{"formula": "AgCl (100) surface", "case": "top Ag atom (originally bonded to 4 Cl) carrying 1 SMe2, 1.81 nm² supercell", "xc": "r2SCAN+rVV10", "remark": "the whole slab distorted, so it may not be the real surface", "Bader charge of the Ag atom [e]": 0.53, "total Bader charge of the ligands [e]": 0.18, "outward displacement of the Ag atom [Å]": 0.19, "length of the Ag atom's shortest bond to the surface [Å]": 2.54, "number of the Ag atom's remaining bonds to the surface": 1}
{"formula": "sapphire (Al2O3)", "case": "silver incorporated on the aluminum sublattice (Ag_Al)", "xc": "r²SCAN", "Bader charge of the Ag atom (defect charge +2) [e]": 1.54, "Bader charge of the Ag atom (defect charge +1) [e]": 1.41, "Bader charge of the Ag atom (defect charge 0) [e]": 1.24, "Bader charge of the Ag atom (defect charge -1) [e]": 1.00, "Bader charge of the Ag atom (defect charge -2) [e]": 0.60}
{"formula": "CuAu-ordered GaAlAs2", "sg": "P-4m2", "case": "interstitial Ag, an ordered alloy", "xc": "r²SCAN", "remark": "the guest may have taken a host atom's site", "Bader charge of the Ag atom (defect charge -1) [e]": 0.03}
{"formula": "Ag(111) with an adatom", "case": "added Ag atom (originally bonded to 3 Ag) carrying 1 I, 1.80 nm² cell", "xc": "r2SCAN+rVV10", "Bader charge of the Ag atom [e]": 0.15, "outward displacement of the Ag atom [Å]": -0.02, "length of the Ag atom's shortest bond to the surface [Å]": 2.69, "number of the Ag atom's remaining bonds to the surface": 3}
{"formula": "wurtzite GaN", "sg": "No. 186", "case": "silver incorporated on the gallium sublattice (Ag_Ga)", "xc": "r²SCAN", "Bader charge of the Ag atom (defect charge +1) [e]": 0.79, "Bader charge of the Ag atom (defect charge 0) [e]": 0.70, "Bader charge of the Ag atom (defect charge -2) [e]": 0.38}
{"formula": "alpha-Si3N4", "sg": "No. 159", "case": "silver incorporated on the silicon sublattice (Ag_Si), Wyckoff 6c, CN = 4 (N), d_avg = 1.74 Å", "xc": "r²SCAN", "remark": "this charge state isn't settled", "Bader charge of the Ag atom (defect charge +1) [e]": 1.06, "Bader charge of the Ag atom (defect charge 0) [e]": 1.00, "Bader charge of the Ag atom (defect charge -1) [e]": 0.89}
{"formula": "cubic Y2O3", "sg": "No. 206", "case": "silver incorporated on the yttrium sublattice (Ag_Y), site 8a, first coordination shell 6 × O, average site–O distance 2.28 Å", "xc": "r²SCAN", "remark": "this charge state isn't settled", "Bader charge of the Ag atom (defect charge 0) [e]": 1.14}